Simulation summary

nitratine (NaNO3) (R-3c), -1.5% biaxial strain in the (11-20) plane by PBE => strain normal to the (11-20) plane 0.984 %